DFT results

At the r²SCAN with HSE06 band edges level, an O vacancy defect (VO) in zinc silicate phase II (in the growth that favours it most) (remark: further charges may be stable) shows a defect formation energy at the valence band maximum (q = +2) of -3.63 eV, a defect formation energy at the valence band maximum (q = +1) of -0.28 eV and a defect formation energy at the valence band maximum (q = 0) of 1.99 eV.

According to DFT-r2SCAN, the Ag2SiS3(001) surface [P2_1/c] (top layer half a plane of Ag, then 2 S, Ag, S, 2 Si, S, Ag, 2 S and 2 Ag) has a surface energy γ of 0.22 J/m2.

According to r²SCAN+rVV10, the (001) surface of InSb-IV [Cmcm] (ending in Sb over In) has a surface energy γ of 0.46 J/m2.

According to r²SCAN with HSE06 band edges, a Zr dopant on a Sc site (ZrSc) in BaAgScS3 [Pnma] (remark: further charges may be stable) has a (1+/0) defect level above the top of the valence band of 1.46 eV and a (1+/0) defect level below the bottom of the conduction band of 0.42 eV.